Computed values

formula	symmetry	case	method	result
tetragonal Pt<sub>14</sub>MnNb	P4/mmm, No. 123	Al<sub>Pt</sub> (site 1 of 5), substitution level 1/28	GGA-PBEsol	a-axis length 5.527 Å; cell length c 7.831 Å; average bond length at the dopant site (12 nearest neighbors) 2.760 Å; relative change in mean atomic volume -0.263 %
monoclinic ZnMgSSe	Pm, No. 6	Ga<sub>Zn</sub> (next to 1 S and 3 Se), with 12.5% gallium	r²SCAN	a-axis length 5.660 Å; cell parameter along the b axis 3.995 Å; cell length c 8.120 Å; average bond length at the dopant site (4 nearest neighbors) 2.562 Å; relative change in mean atomic volume 1.162 %
tetragonal Fr<sub>2</sub>AsCl<sub>5</sub>	I4mm, No. 107	-	r²SCAN	a-axis length 7.859 Å; cell length c 9.566 Å
tetragonal Ir<sub>4</sub>NbMg<sub>3</sub>	P4/mmm, No. 123	Pb<sub>Mg</sub> (site 3 of 3), substitution level 1/12	r²SCAN	a-axis length 4.410 Å; cell length c 6.286 Å; average bond length at the dopant site (8 nearest neighbors) 2.770 Å; relative change in mean atomic volume 1.754 %
orthorhombic CaHfO3	Pnma	F substituting for O (next to 2 Ca and 2 Hf), 1 in 24	r²SCAN	a-axis length 5.731 Å; cell parameter along the b axis 8.011 Å; cell length c 5.564 Å; average bond length at the dopant site (4 nearest neighbors) 2.345 Å; relative change in mean atomic volume 0.645 %
Sc5Sb4Se	Immm	-	r²SCAN	a-axis length 4.094 Å; cell parameter along the b axis 5.814 Å; cell length c 20.55 Å
Au5Sn	R32	Hf substituting for Au (next to 10 Au and 2 Sn), 1 in 20	r²SCAN	a-axis length 5.167 Å; cell length c 14.39 Å; average bond length at the dopant site (12 nearest neighbors) 2.950 Å; relative change in mean atomic volume 1.000 %
trigonal Fe<sub>5</sub>Si	P-3m1, No. 164	Sn<sub>Si</sub>, substitution level 1/6	GGA-PBEsol	a-axis length 3.956 Å; cell length c 4.851 Å; average bond length at the dopant site (8 nearest neighbors) 2.525 Å; relative change in mean atomic volume 2.378 %